| crystal | symmetry | theory | E_form [eV per atom] |
|---|---|---|---|
| Nb2Ru4Zn3 | P-3m1 | DFT-r2SCAN | -0.28 |
| SrSn2Sb | P4/mmm | r2SCAN+rVV10 | -0.46 |
| intermetallic FeRu4Al5 | P4/mmm, tetragonal | DFT-r2SCAN | -0.63 |
| Ca3Pt9GeB2 | P-3m1 | DFT-r2SCAN | -0.75 |
| As2FSr3 | C2/c, monoclinic | r2SCAN+rVV10 | -2.01 |
| Ba2CuMgNi2F14 | P-1 | r2SCAN+U | -2.90 |
| intermetallic ZrPd2Pt | Cmcm, orthorhombic | DFT-r2SCAN | -0.95 |
| Al2CoO8Te | Cmmm, orthorhombic | r2SCAN+U | -2.04 |
| Y2NiIr4Si3 | P-4m2 | DFT-r2SCAN | -1.01 |
| intermetallic Hf2Ti3Ir | P6_3/mmc, hexagonal | DFT-r2SCAN | -0.45 |
| C5H5BO4 | P21/c | r2SCAN+rVV10 | -0.67 |
| Rb2LiPbCl5 | Cmc21 | r2SCAN+rVV10 | -1.97 |
| CuGe2O6Zn | C2/c, monoclinic | r2SCAN+U | -1.63 |
| C3Ca2K2O9 | R3, rhombohedral | DFT-r2SCAN | -2.25 |
| Mg2MnO6Sb | P2_1/m, monoclinic | r2SCAN+U | -2.27 |
| intermetallic CrRu5 | Cm, monoclinic | DFT-r2SCAN | 0.03 |